Calculated properties

Ba$_{3}$Ge$_{2}$Si$_{2}$ (Immm, no. 71) (at 3 GPa) was studied in DFT (r2SCAN), where its longest distance from Si to its first shell of neighbours equals 2.446 Å and its change in volume equals -6.188 %.

Within DFT (PBEsol), BT4 (Pmmn, no. 59) is found to have a mean electron mass of 2.17 electron masses.